Computed values

| Compound | Symmetry | Case | Theory | Result |
|---|---|---|---|---|
| Pd₂GeSi | #11 | (001) facet, film thickness 6.3 Å | DFT (PBE) | work function 4.33 eV |
| Ga₂Al₂P₃As | #8 | (010) facet, film thickness 5.9 Å | HSE06@PBE | theoretical lowest direct band-gap energy E_dir 1.776 eV |
| PbSn₃O₈ | #65 | - | r2SCAN+D3(BJ) | hole effective mass m_h* harmonically averaged over directions 1.491 m0 |
| TiNbCN | #123 | W dopant on a Nb site (WNb), substituted fraction x = 1/8 | DFT (PBE) | D(E) averaged from about 0.4 eV below to about 0.4 eV above E_F 0.388 states/eV per atom |